1. Si: the Si(001) surface with 1 B, 4 P and 1 H added, structure 8eb0b8: DFT-r2SCAN energy from the start -3.97 eV